Simulation summary

r2SCAN+rVV10 predicts that a short-circuited Pt(111)/Hf0.5Zr0.5O2(111)/Pt(111) capacitor with the film in the ferroelectric Pca2_1 phase (6 cation planes thick, ordered alloy, fcc Pt strained to fit the film, abrupt single-domain model, polarization counted from cubic fluorite, with 1 O removed for each outermost cation at its top interface, polarized away from the top interface, at the interface that the polarization points away from) (remark: not checked against measurements) has a d_int (last cation plane of the film to first plane of the electrode) of 2.30 angstrom, an electrode rumpling (first atomic layer) of 0.43 angstrom and an electrode Bader charge (half nearest the interface) of -6.99 e/nm².